Computed values

r2SCAN+rVV10 gives a surface Pd atom (bonded to 9 Pd, and to O of the adsorbate; 0.1 Å above the adsorbate-free surface's top heavy atom) beside intact adsorbed HCOOH on clean (111) surface of palladium (areal coverage of 0.95 per square nanometer) a shortest Pd–Pd bond length of 2.77 Å, a longest Pd–Pd bond of 2.81 Å and an interatomic distance of the Pd-O bond (substrate to adsorbate) of 2.20 Å.